DFT results

triclinic RbSnInBr5Cl (No. 1) was studied in hybrid DFT (HSE06) (remark: doubtful: the cells may differ in a second way, such as a distortion that only some of them made, so their differences needn't come from the stated change), where its frequency of the highest optical mode at Γ in the computed cell equals 241.3 cm⁻¹.